* P_C + H near the SiO2/4H-SiC interface on the (11-20) face, 2.1 Å into the 4H-SiC from interface 1: HISS (remark: one site in one model; a metastable level in HSE06; the same calculation in HSE06 missed its lab check) transition level above valence band of 4H-SiC (-1/-2) 3.31 eV